{"compound": "bixbyite dysprosium(III) oxide", "system": "interstitial titanium", "method": "HSE06", "nearest-neighbour Ti–O distance, charge state +4 [Å]": 1.80, "nearest-neighbour Ti–O distance, charge state +3 [Å]": 1.99, "nearest-neighbour Ti–O distance, charge state +2 [Å]": 2.17, "nearest-neighbour Ti–O distance, charge state +1 [Å]": 2.25, "nearest-neighbour Ti–O distance, charge state -1 [Å]": 2.19, "nearest-neighbour Ti–O distance, charge state -2 [Å]": 2.16}